Simulation summary

According to PBEsol on HSE06 geometries, a defect pair of an Al vacancy defect and an O-for-N substitution (Vac_Al–O_N) in w-AlN (charge -1, spin 1/2, about C1 symmetry, nucleus: N with 3 Al at 1.80 Å, 3.45 Å from the atom with the most spin) has a ¹⁴N isotropic hyperfine coupling constant of 5.44 MHz, a nitrogen-14 anisotropic hyperfine parameter (A∥ − a)/2 of 6.17 MHz, an e²Qq/h (¹⁴N) of 0.58 MHz and a site spin magnetisation (Voronoi-cell integration) of 0.136 electrons.